First-principles data

Formula & Symmetry & Theory & Speed of sound (shear waves, polycrystal) [km/s] & θD from elastic constants [K] \\
\hline
Ba1 Na2 S2 Se2 Sn1 & #5 & r2SCAN meta-GGA & 1.669 & 182.9 \\